According to ωB97M-V/SMD//B3LYP-D4, the aqueous cleavage of the Si-C bond of Si(OH)3-CH3 (a cluster model of a low-k organosilicate) by HF2⁻ (no further explicit waters, etchant at 1 mol/L, associative path) (remark: this method missed its lab check; with so few waters the separated reactants lie too high, so the etchant seems too reactive) has an electronic energy of the pre-reaction complex with respect to the separated reactants of -43.9 kJ mol⁻¹, a ΔE‡_el (separated reactants → TS1, Si-F bond formation) of 8.4 kJ mol⁻¹, an E_elec rel. to isolated reactants (INT, adduct) of -22.8 kJ mol⁻¹, a relative electronic energy of transition state 2 (Si-C scission and H transfer, separated reactants as zero) of 90.8 kJ mol⁻¹ and an electronic energy of the post-reaction complex with respect to the separated reactants of -163.2 kJ mol⁻¹.